When CaY2Ga6 in P6/mmm is calculated with r2SCAN meta-GGA, the enthalpy of formation is -0.70 eV/atom.

When In(SH)S in P21/m is calculated with r2SCAN meta-GGA, the enthalpy of formation is -0.51 eV/atom.

When Cs2LuBrF4 in P4/mmm is calculated with r2SCAN+rVV10, the enthalpy of formation is -3.46 eV/atom.

When Li5Tl2 in #166 is calculated with r2SCAN meta-GGA, the enthalpy of formation is -0.27 eV/atom.

We ran r2SCAN+rVV10 on Sr4BN3F2 in #166 and found that its enthalpy of formation is -2.02 eV/atom.

We ran r2SCAN+rVV10 on InBi in #129 and found that its enthalpy of formation is -0.03 eV/atom.

We ran r2SCAN meta-GGA on Ta2WRu in #123 and found that its enthalpy of formation is -0.33 eV/atom.

We ran r2SCAN+rVV10 on OsO2F in #74 and found that its enthalpy of formation is -1.28 eV/atom.

When Eu2SnCl6 in #139 is calculated with r2SCAN+rVV10, the enthalpy of formation is -2.26 eV/atom.

When NaSrHg2 in #129 is calculated with r2SCAN meta-GGA, the enthalpy of formation is -0.41 eV/atom.

We ran r2SCAN meta-GGA on RbBrF6 in #166 and found that its enthalpy of formation is -1.55 eV/atom.

When Tl2SnAs2Se6 in #147 is calculated with r2SCAN+rVV10, the enthalpy of formation is -0.34 eV/atom.

We ran vdW-DF-cx on LiCuS in #63 and found that its enthalpy of formation is -0.67 eV/atom.

We ran r2SCAN meta-GGA on MgNi2H3 in #139 and found that its enthalpy of formation is -0.19 eV/atom.

We ran r2SCAN+rVV10 on Rb5Na3Te4 in #6 and found that its enthalpy of formation is -1.19 eV/atom.

When ZrCuSi in #62 is calculated with r2SCAN meta-GGA, the enthalpy of formation is -0.71 eV/atom.

When Zr3Os2Pt in P-3m1 is calculated with r2SCAN meta-GGA, the enthalpy of formation is -0.67 eV/atom.

When Cu3SnS4 in I-42m is calculated with r2SCAN meta-GGA, the enthalpy of formation is -0.44 eV/atom.

We ran r2SCAN meta-GGA on Sc5Tl3 in #140 and found that its enthalpy of formation is -0.33 eV/atom.

When Sc3IrC4 in C2/m is calculated with r2SCAN meta-GGA, the enthalpy of formation is -0.63 eV/atom.

We ran r2SCAN+rVV10 on WTeO5 in P2/c and found that its enthalpy of formation is -1.75 eV/atom.

When 1:2 ordered perovskite Ba3MgTa2O9 is calculated with r2SCAN+rVV10, the enthalpy of formation is -3.38 eV/atom.

When elpasolite Rb2NaErF6 is calculated with r2SCAN meta-GGA, the enthalpy of formation is -3.62 eV/atom.

We ran HSE06 hybrid DFT on wurtzite ZnSe in #186 and found that its enthalpy of formation is -0.87 eV/atom. As measured, ZnSe (F-43m) has a formation enthalpy of -163 kJ/mol (298 K).